DFT results

Crystal; Symmetry; Case; Functional; Remark; Result
amorphous InGaZnO4; -; "Zn atom (bonded to 4 O; 3.31 Å from the defect) at an O vacancy holding one H (charge +1; as H on metal; the missing O was bonded to 1 In and 2 Ga; nearest metals Ga at 1.9 Å, Ga at 2.1 Å, In at 2.3 Å, Zn at 2.8 Å and Zn at 3.1 Å)"; LAK on r2SCAN geometries; "such values missed their lab check; a learned potential made the glass; includes a lasting rearrangement of the glass"; quadrupole coupling C_Q of ⁶⁷Zn 25.6 MHz
amorphous Si3N4 with 4.3 NH2 and 4.3 NH per nm²; -; reaction aniline → NHPh* + H* (by N-H scission, opening one of the surface's Si-N bonds), 1.16 nm² cell; r2SCAN+rVV10; "this method missed its lab check on barriers; its edge-sharing tetrahedra may be unusually reactive; one patch of a glass that a learned potential made; the slab has a lower form"; transition-state energy (relative to the separated reactants) 0.69 eV
reaction [Co(C6H5O2)(H2O)4]⁺(aq) ⇌ [Co(C6H4O2)(H2O)4](aq) + H⁺(aq); -; ligand, in any protonation state: catecholate; PBE0-D3(BJ)/SMD//B3LYP-D4 with no outer waters and a literature proton hydration energy; "the same calculation in ωB97M-V/SMD missed its lab check; the method's mean absolute error on like measurements is 4.1 log units"; pKa at 25 °C 8.1
H–N bond scission of NH* to H* + N* over the Si termination of NiSi2(111); -; -; harmonic transition-state theory on rev-vdW-DF2; this method missed its lab check on barriers; "log10 of the forward rate constant in s⁻¹ (200 °C) 1.6; log10 of the forward rate constant in s⁻¹ (300 °C) 3.6; log10 of the forward rate constant in s⁻¹ (400 °C) 5.0; log10 of the backward rate constant in s⁻¹ (300 °C, per site at unit coverages) 8.9"
gaseous MoCl2(NMe2)⁻; -; quintet, anion of: dichloro(dimethylamido)molybdenum; r2SCAN-D4//ωB97X-D3(BJ); -; electronic energy of the triplet relative to the quintet 0.38 eV
Mo self-diffusion along the Σ3 (111)[1-10] symmetric tilt grain boundary in bcc Mo; -; -; RPBE; the same calculation in r2SCAN missed its lab check; "migration barrier of the Mo vacancy (along [1-10]) 0.64 eV; migration barrier of the Mo vacancy (along [11-2]) 0.64 eV; migration barrier of the Mo self-interstitial (along [1-10]) 1.16 eV; migration barrier of the Mo self-interstitial (along [11-2]) 1.16 eV"
bixbyite In2O3; Ia-3; Cu on In's site, charge +1, spin 3/2, on the In site with 6 O at a mean 2.18 Å, about C1 symmetry, nucleus: O with 1 Cu at 2.02 Å and 2 In at 2.26 to 2.37 Å, 2.02 Å from the atom with the most spin; HSE06 hybrid DFT; the ground state is unsure; net p spin on the atom (in its PAW sphere) 0.713 electrons
Si; Fd-3m; ordered alloy with germanium at a site fraction x = 1/2 on the silicon sublattice, SiGe (F-43m), uncharged cell, pure shear stress on (111) along [11-2], other stresses zero; DFT (PBEsol); -; "true shear stress (at 1.4% shear strain) 0.68 GPa; true shear stress (at 3.5% shear strain) 1.63 GPa; true shear stress (at 7% shear strain) 3.03 GPa; true shear stress (at 10.5% shear strain) 4.09 GPa; true shear stress (at 14% shear strain) 4.91 GPa; true shear stress (at 17.5% shear strain) 5.48 GPa"
the aqueous cleavage of the Ge-Ge bond of Ge(GeH3)(OH)2-GeH3 (a cluster model of germanium) by water (helped by HF); -; 3 further explicit waters, etchant at 1 mol/L, direct path with no adduct; PBE0-D3(BJ)/SMD//B3LYP-D4; this method missed its lab check; "Gibbs energy of the reactant complex relative to the separated reactants (25 °C) 13.0 kJ/mol; Gibbs energy of the first transition state relative to the separated reactants (Ge-O forms, Ge-Ge breaks and 3 H transfers, 25 °C) 138.7 kJ/mol; Gibbs energy of the intermediate relative to the separated reactants (with the bond broken and a new group on the center, 25 °C) 131.8 kJ/mol; Gibbs energy of the second transition state relative to the separated reactants (2 H transfers, 25 °C) 139.3 kJ/mol; Gibbs energy of the product complex relative to the separated reactants (25 °C) 17.6 kJ/mol"
reaction Ir(Cp)* + O* → Ir(cyclo[CCHCHCHCH])* + OH* on Ir(211); -; -; r2SCAN+rVV10//rev-vdW-DF2; this method puts whole depositions too far uphill; reaction energy (each species adsorbed separately) 0.00 eV
an isolated pair of neutral Ne and Si atoms; -; lowest electronic state found, relative to the separate atoms; scalar-relativistic CCSD(T); not checked against measurements; "interaction energy (2.4 Å apart) 0.169 eV; interaction energy (2.6 Å apart) 0.072 eV; interaction energy (2.8 Å apart) 0.024 eV"
α-cristobalite SiO2(101) with 4.9 single silanols per nm²; -; "C atom (in C7H12NOZr; bonded to 3 H and N; one of 2 alike) of the adsorbed product of the step O-Zr(C5H5)(NMe2)2* + H2O → O-Zr(C5H5)(NMe2)(OH)* + HNMe2 (earlier: ZrCp(NMe2)3 binds at O-H and loses NMe2 as HNMe2), coverage 0.61 per nm²"; r2SCAN ΔSCF on r2SCAN+rVV10 geometries; "not checked against measurements; the product may have lower forms"; "core-level C 1s binding-energy shift (relative to C bonded to 3 H and N in gaseous ZrCp(NMe2)3) 0.20 eV; initial-state part of the C 1s shift (relative to C bonded to 3 H and N in gaseous ZrCp(NMe2)3) 0.68 eV; final-state (screening) part of the C 1s shift (relative to C bonded to 3 H and N in gaseous ZrCp(NMe2)3) -0.48 eV"